DFT results

C₁₄H₁₅N₃ (Cc, #9) / r2SCAN+rVV10 shifted to the HSE06 gap / n(589 nm) at 13° from the a axis 1.81 / index of refraction along b at a wavelength of 589 nm 1.87 / n at 589 nm along the indicatrix axis 37° from the crystallographic c axis 1.92
AuSbSe₂ (R3̄m, #166) / r2SCAN+rVV10 shifted to the HSE06 gap / refractive index at 589 nm (E ⊥ c) 4.81 / refractive index along the c axis at 589 nm 5.13